Simulation summary

ωB97M-V//ωB97X-D3(BJ) predicts that the gas-phase dissociation BMe2(O2CH) → BMe(O2CH) + CH3 (remark: not checked against measurements) has a D_0 of 3.47 eV.